Simulation summary

Calculations on GeRu₂O₆ (space group P4̄2₁m) (no spin) with r2SCAN yield a volume of 10.0 Å³ per atom.